According to optB88-vdW//rev-vdW-DF2, the reaction Cu(hfac)2(g) + 11 H2O2(g) → Cu(s) + 10 CO2(g) + 6 H2O(g) + 12 HF(g) (hfac: hexafluoroacetylacetonate) (remark: this method missed its lab check, putting depositions too far uphill) has an electronic reaction energy of -38.57 eV, a reaction free energy with each gas at 1 bar (200 °C) of -50.05 eV, a reaction free energy with each gas at 1 bar (300 °C) of -52.28 eV and a reaction free energy with each gas at 1 bar (400 °C) of -54.50 eV.

At the r2SCAN level, an O atom (bonded to 3 Ga at 1.87 to 1.94 Å) in amorphous gallium zinc oxide with an atomic Ga:Zn ratio of 5:1 (sample 4, generated by quenching, no defect introduced) (remark: such values missed their lab check; a learned potential made the glass) shows a quadrupole coupling C_Q of ¹⁷O of 5.27 MHz and a field-gradient asymmetry η of 0.53.

At the PBEsol on r²SCAN+rVV10 geometries level, a metal-ferroelectric-metal stack of (111)-oriented Pca2_1 Hf0.5Zr0.5O2 and Pt(111) electrodes at zero bias (6 cation planes thick, ordered alloy, fcc Pt strained to fit the film, abrupt single-domain model, polarization counted from cubic fluorite, with Ta in place of all the outermost cations and 1/2 O added for each outermost cation at its top interface, at the top electrode) (remark: the same calculation in r2SCAN+rVV10 missed its lab check; an electrode reconstructed; includes any change in the interface's bonding) shows a change in the electron barrier on polarization switching (pointing away from the electrode minus toward it) of -0.19 eV.

According to r2SCAN, Sb incorporated on the Ga sublattice in ZnGaInO4 (P2/m) (net charge 0, row-wise ordering of Ga and Zn atoms) (remark: such values missed their lab check, which had only other elements) has an initial-state Zn 2p binding-energy shift from the perfect crystal (mean over 2 atoms 3.1 Å from the defect's centre) of 0.08 eV, an initial-state Zn 2p binding-energy shift from the perfect crystal (mean over 2 atoms 3.2 Å from the defect's centre) of -0.01 eV, an initial-state Ga 2p binding-energy shift from the perfect crystal (one atom 3.3 Å from the defect's centre) of 0.22 eV, an initial-state Ga 2p binding-energy shift from the perfect crystal (mean over 2 atoms 3.5 Å from the defect's centre) of -0.12 eV and an initial-state Zn 2p binding-energy shift from the perfect crystal (mean over 2 atoms 3.5 Å from the defect's centre) of 0.18 eV.

According to r²SCAN+rVV10, the reaction O-BiCl2* + Sb(SiMe3)3 → O-BiCl(Sb(SiMe3)2)* + SiMe3Cl (ligand swap with a co-reactant; following O-H* + BiCl3 → O-BiCl2* + HCl; the grafted Bi is bonded to one O of the surface) on SiO2(101) surface (α-cristobalite) bearing 4.9 OH/nm² as single silanols (1.63 nm² supercell) has a Bi-Sb distance at the transition state (a bond that the reaction forms) of 2.91 Å, a Si-Cl distance at the transition state (a bond that the reaction forms) of 2.47 Å, a Sb-Si distance at the transition state (a bond that the reaction breaks) of 3.01 Å, a Bi-Cl distance at the transition state (a bond that the reaction breaks) of 3.01 Å and a lower bound on the transition state's imaginary frequency of 109 cm-1.

At the BEEF-vdW on rev-vdW-DF2 geometries level, an ordered monolayer of the carboxylic acid C7HF5O2 (R-COOH → RCOO* + ½ H2, R = pentafluorophenyl) on bare Co(0001) (3.81 molecules per nm², 2 per cell) (remark: not checked against measurements) shows a reaction energy per molecule (from the uncoated surface and the gas, negative if favourable) of -1.20 eV and a work function of the uncoated surface of 5.14 eV.

According to r²SCAN+rVV10, a neutral Sb atom on N's site in clean (0001) surface of AlN with aluminum adatoms in a 2×2 pattern (cell area 1.00 nm²) (remark: includes a rearrangement of the surface) has a Hirshfeld charge of the Sb atom (in the second atomic layer) of -0.11 e and a Hirshfeld charge of the Sb atom (in the fourth atomic layer) of -0.07 e.

According to r²SCAN on r²SCAN+rVV10 geometries, a C atom (bonded to 2 O, and to O of the surface) of intact adsorbed CO2 on monoclinic HfO2(001) after amination, with bridge-bonded NH2 at 3.8 nm⁻² and bridge-bonded OH at 3.8 nm⁻² (at a coverage of 0.95/nm²) (remark: the surface is metastable, as it has a lower form; at best metastable, as a reacted form is lower; less sure, as electrons probably drifted into a level that the hole pulls down) has a Bader charge of C (with the core hole, counting its charge) of 0.95 e and an adsorbate's gain of Bader electrons with the core hole (which overstates the charge transfer) of 0.67.

At the r²SCAN ΔSCF level, a defect pair of a B antisite on the N site and a N antisite on the B site in hexagonal BN (at the measured lattice, charge 0, atom: N with 2 B at 1.34 to 1.47 Å and 1 N at 1.43 Å, part of the defect) (remark: such values missed their lab check) shows a core-level N 1s binding-energy shift (relative to the perfect crystal) of 1.05 eV, an initial-state part of the N 1s shift (relative to the perfect crystal) of 1.23 eV and a final-state (screening) part of the N 1s shift (relative to the perfect crystal) of -0.18 eV.

According to HSE06 on r²SCAN geometries, ZnO (P63mc) with V on 2.78% of the Zn sites (1.2×10²¹ cm⁻³) (periodic array of neutral dopants, at the undoped r2SCAN lattice, no spin-orbit coupling) (remark: not checked against measurements) has a mean energy of the majority-spin V d level in the conduction band (above the valence band edge) of 5.20 eV, a bottom of the majority-spin V d level in the conduction band (above the valence band edge) of 4.99 eV, a top of the majority-spin V d level in the conduction band (above the valence band edge) of 5.41 eV, a filling of the majority-spin V d level in the conduction band of 0.0 % and a share on V of the majority-spin V d level in the conduction band of 60 %.

According to r2SCAN, ferroelectric Pca21-phase ZrO2 with uncompensated V_O (3.12% of O sites) (biaxially strained (+2%) (111) film, Zr32O62 cell, single-domain reversal with O anions crossing the cation planes, through the Pbcm structure) (remark: not checked against measurements) has a switching barrier of 152.4 meV per formula unit, an energy of the reversed state relative to the start, with the dopants left in place of 4.4 meV per formula unit and a spontaneous polarization (half the charge switched along c) of 70.5 μC/cm².

According to transition-state theory with Eckart tunneling on r²SCAN-D4//ωB97X-D3(BJ), the oxidative addition reaction RuH2(PF3)3 + SiH2Cl2 → RuH2(SiH2Cl)Cl(PF3)3 in the gas phase (remark: the same calculation in ωB97M-V missed its lab check on rates; overstated, as the saddle lies below the reactants; may be far slower at low pressure) has a log10 of the rate constant in cm³ molecule⁻¹ s⁻¹ (100 °C, high-pressure limit) of -12.4, a log10 of the rate constant in cm³ molecule⁻¹ s⁻¹ (200 °C, high-pressure limit) of -13.3, a log10 of the rate constant in cm³ molecule⁻¹ s⁻¹ (300 °C, high-pressure limit) of -13.8 and a log10 of the rate constant in cm³ molecule⁻¹ s⁻¹ (400 °C, high-pressure limit) of -14.2.

At the r²SCAN-D4//ωB97X-D3(BJ) (ωB97X-V for some structures) level, the exit-channel complex of the gas-phase MoH2Cl3 + AlH3 → MoH3Cl2 + AlH2Cl ligand exchange (doublet spin state) (remark: not checked against measurements) shows an enthalpy at 298 K relative to the separated reactants of -197.0 kJ/mol.

According to optB88-vdW//rev-vdW-DF2, the reaction CH3CH* + O* → CH2CH* + OH* on the Rh(100) surface (remark: the same calculation in rev-vdW-DF2 missed its lab check; a lower path, on which other bonds change too, may exist) has an activation barrier from the separately adsorbed reactants of 1.09 eV.

At the r2SCAN level, an In atom (neighbours O at 2.06, 2.07, 2.29, 2.40 and 2.49 Å; H at 1.83 Å; nearest metal Ga at 2.99 Å; 1.83 Å from the defect) at interstitial H (charge -1; as H on metal; nearest metals In at 1.8 Å, In at 2.3 Å, In at 2.7 Å, In at 3.0 Å and Ga at 3.2 Å) in amorphous In-Ga-Zn oxide (In:Ga:Zn = 3:1:1) (remark: not checked against measurements; a learned potential made the glass; usually not the lowest form at this charge; without the cell's charged background, about 0.2 eV higher per unit of positive charge; with the core hole its sign may differ) shows an initial-state In 1s binding-energy shift (relative to its element's mean in the defect-free film) of -0.04 eV and an initial-state In 1s binding-energy shift (relative to the same atom without the defect) of -0.19 eV.

At the LAK on r²SCAN geometries level, the O atom (of those within 4 Å) whose 1s level changes most at an O vacancy (charge 0) in amorphous In-Ga-Zn oxide (In:Ga:Zn = 2:1:2) (remark: such values missed their lab check; a learned potential made the glass; some sites may ionize in a larger cell; some sites include a lasting rearrangement of the glass) shows a size of the quadrupole coupling C_Q of ¹⁷O (mean over 27 sites) of 3.32 MHz, a size of the quadrupole coupling C_Q of ¹⁷O (lowest of 27 sites) of 0.63 MHz, a size of the quadrupole coupling C_Q of ¹⁷O (highest of 27 sites) of 5.03 MHz, a scatter (1σ) of the size of the quadrupole coupling C_Q of ¹⁷O (over 27 sites) of 1.19 MHz and a size of the quadrupole coupling C_Q of ¹⁷O (mean over the 5 sites where it's bonded to 2 In, 1 Ga and 1 Zn) of 2.27 MHz.